Formula & Symmetry & Functional & avg. Bader charge (Cd) [e] & avg. Bader charge (C) [e] & avg. Bader charge (O) [e] & avg. Bader charge (N) [e] & avg. Bader charge (H) [e] & avg. Bader charge (F) [e] \\
\hline
C12H6CdF2N2O4 & C2/c & r²SCAN+rVV10 & 1.42 & 0.57 & -1.27 & -1.31 & 0.14 & -0.69 \\